Calculated properties

NiCu2 (space group P-3m1), (0001) surface, 18.4 Å film by r2SCAN -> work function 4.92 eV
SrLaZn2Si2, (11-20) film, about 8 Å thick (on the ordered crystal's own axes) by r2SCAN -> DOS near E_F (about ±0.2 eV) 0.564 states/eV per atom